Simulation summary

Calculations on the hcp Tc (0001) surface (film thickness 17.6 Å) with revPBE (remark: doubtful: it includes the strain energy of another functional's geometry) yield a surface energy per unit area of 2.07 J m⁻².